KCa₇GaSn₆Te₇O₄₂ (P1)
functional: r2SCAN+U, scaled to measurement
Mn²⁺ emission energy (r2SCAN+U): 1.79 eV

CdAl₂F₈ (P4₂/n)
functional: r2SCAN+U, scaled to measurement
Mn²⁺ emission energy (r2SCAN+U): 2.42 eV

magnesium orthoborate (Pnnm), ion: Mn2+
functional: r2SCAN+U, scaled to measurement
Mn²⁺ emission energy (r2SCAN+U): 1.80 eV

ordered inverse spinel magnesium orthostannate (P4₁22)
functional: r2SCAN+U, scaled to measurement
Mn²⁺ emission energy (r2SCAN+U): 2.54 eV

Mg₆Zn₅In₂Sb₂O₁₈F₂ (I-4), ion: Mn2+
functional: r2SCAN+U, scaled to measurement
Mn²⁺ emission energy (r2SCAN+U): 2.64 eV

Cs₂MgSiS₄ (P2/c)
functional: r2SCAN+U, scaled to measurement
Mn²⁺ emission energy (r2SCAN+U): 1.70 eV

calcium silicofluoride (P-1)
functional: r2SCAN+U, scaled to measurement
Mn²⁺ emission energy (r2SCAN+U): 2.21 eV

CdHfO3 (Pnma)
functional: r2SCAN+U, scaled to measurement
Mn²⁺ emission energy (r2SCAN+U): 1.96 eV

ZnGeTeO₆ (P312)
functional: r2SCAN+U, scaled to measurement
Mn²⁺ emission energy (r2SCAN+U): 2.04 eV

Ba2Mg(BO3)2 (R-3m)
functional: r2SCAN+U, scaled to measurement
Mn²⁺ emission energy (r2SCAN+U): 1.98 eV

CdSiF₆ (R-3)
functional: r2SCAN+U, scaled to measurement
Mn²⁺ emission energy (r2SCAN+U): 2.31 eV

MgZn₂TeSe₂ (I-4m2)
functional: r2SCAN+U, scaled to measurement
Mn²⁺ emission energy (r2SCAN+U): 2.28 eV

Ca₃Mg₃Te₂O₁₂ (Ia-3d)
functional: r2SCAN+U, scaled to measurement
Mn²⁺ emission energy (r2SCAN+U): 2.25 eV

SrCaNCl (R3m)
functional: r2SCAN+U, scaled to measurement
Mn²⁺ emission energy (r2SCAN+U): 1.96 eV

CaLaScHfO6 (P21)
functional: r2SCAN+U, scaled to measurement
Mn²⁺ emission energy (r2SCAN+U): 2.06 eV

SrCa₂O₃ (P-3m1)
functional: r2SCAN+U, scaled to measurement
Mn²⁺ emission energy (r2SCAN+U): 2.09 eV